{"formula": "In14SnBi", "sg": "No. 123", "xc": "DFT-r2SCAN", "absorption cross section per unit volume of a small sphere in water from 400 to 700 nm [μm²/μm³]": 4.5, "absorption cross section per unit volume of a small sphere in water from 700 to 1350 nm [μm²/μm³]": 1.2}
{"formula": "C12H16O6", "sg": "No. 2", "xc": "r²SCAN+rVV10", "effective mass of holes in the a direction [m_e]": 2.2, "hole eff. mass (20° from [01−1]) [m_e]": 43}